* Ta-Mn-Ru-Pt compound TaMnRuPt (space group Pmmm, No. 47): r2SCAN mean Bader basin volume (Ta) 12.9 Å³, mean Bader basin volume (Mn) 10.5 Å³, mean Bader basin volume (Ru) 16.8 Å³, mean Bader basin volume (Pt) 19.6 Å³
* NaCSO3Cl3·H2O (space group P2_1/c, No. 14): r2SCAN+rVV10 mean Bader basin volume (Na) 8.7 Å³, mean Bader basin volume (H) 2.0 Å³, mean Bader basin volume (C) 6.3 Å³, mean Bader basin volume (S) 4.7 Å³, mean Bader basin volume (Cl) 28.5 Å³, mean Bader basin volume (O) 17.4 Å³
* Y-Ag-Ga compound Y2AgGa8 (space group P4/mmm, No. 123): r2SCAN mean Bader basin volume (Y) 15.3 Å³, mean Bader basin volume (Ag) 19.3 Å³, mean Bader basin volume (Ga) 20.2 Å³
* CaLa2PdO6 (space group P21/c): r2SCAN mean Bader basin volume (Ca) 10.6 Å³, mean Bader basin volume (La) 18.4 Å³, mean Bader basin volume (Pd) 10.7 Å³, mean Bader basin volume (O) 13.1 Å³
* calcium dysprosium rhenium hydride CaDyReH6 (space group F-43m, No. 216): r2SCAN mean Bader basin volume (Ca) 12.4 Å³, mean Bader basin volume (Dy) 15.9 Å³, mean Bader basin volume (Re) 18.1 Å³, mean Bader basin volume (H) 7.5 Å³
* francium cadmium chloride Fr3Cd2Cl7 (space group I4/mmm, No. 139): r2SCAN+rVV10 mean Bader basin volume (Fr) 41.5 Å³, mean Bader basin volume (Cd) 15.6 Å³, mean Bader basin volume (Cl) 31.0 Å³
* Zr-Fe-Ga compound Zr3Fe2Ga4 (space group C2/m, No. 12): r2SCAN mean Bader basin volume (Zr) 15.2 Å³, mean Bader basin volume (Fe) 15.5 Å³, mean Bader basin volume (Ga) 19.1 Å³
* indium thorium iodide In3ThI7 (space group Cm, No. 8): r2SCAN+rVV10 mean Bader basin volume (In) 32.8 Å³, mean Bader basin volume (Th) 23.3 Å³, mean Bader basin volume (I) 48.6 Å³
* sodium palladium rhodium sulfide Na3PdRh3S8 (space group R-3m, No. 166): r2SCAN mean Bader basin volume (Na) 9.3 Å³, mean Bader basin volume (Pd) 14.2 Å³, mean Bader basin volume (Rh) 14.2 Å³, mean Bader basin volume (S) 24.6 Å³
* TeOF2 (space group Pca2_1, No. 29): r2SCAN+rVV10 mean Bader basin volume (Te) 16.1 Å³, mean Bader basin volume (O) 14.3 Å³, mean Bader basin volume (F) 16.1 Å³
* Ca-Mn-Sn compound CaMn4Sn6 (space group I-42m, No. 121): r2SCAN mean Bader basin volume (Ca) 15.6 Å³, mean Bader basin volume (Mn) 14.4 Å³, mean Bader basin volume (Sn) 28.5 Å³
* Mg-Rh-Pd compound Mg4RhPd2 (space group Cmmm, No. 65): r2SCAN mean Bader basin volume (Mg) 6.5 Å³, mean Bader basin volume (Rh) 32.3 Å³, mean Bader basin volume (Pd) 31.7 Å³
* tantalum nickel ruthenium boride Ta2NiRu5B2 (space group P4/mbm, No. 127): r2SCAN mean Bader basin volume (Ta) 12.6 Å³, mean Bader basin volume (Ni) 10.8 Å³, mean Bader basin volume (Ru) 15.0 Å³, mean Bader basin volume (B) 7.1 Å³
* Ta4WMo3 (space group Pmmm): r2SCAN mean Bader basin volume (Ta) 15.3 Å³, mean Bader basin volume (W) 19.2 Å³, mean Bader basin volume (Mo) 17.7 Å³
* Ca-La-Mg compound CaLaMg (space group I4mm, No. 107): r2SCAN mean Bader basin volume (Ca) 20.5 Å³, mean Bader basin volume (La) 43.7 Å³, mean Bader basin volume (Mg) 40.0 Å³
* Mg-Au-Al compound Mg3Au2Al7 (space group R-3m, No. 166): r2SCAN mean Bader basin volume (Mg) 7.2 Å³, mean Bader basin volume (Au) 32.1 Å³, mean Bader basin volume (Al) 19.0 Å³